bixbyite-type In2O3(111) with 10.1 HCl per nm² adsorbed on the clean surface, cell area 1.78 nm² | r2SCAN+rVV10 (remark: a rebuilt layer, which a real surface needn't reach; from a provisional projection) | mean pre-modification ICOHP of the unbroken back bonds to In for a lifted surface O atom that binds 1 added H: -3.15 eV | ICOHP on the modified surface averaged over the intact backbonds to In neighbors of a raised surface O bearing 1 added H: -3.98 eV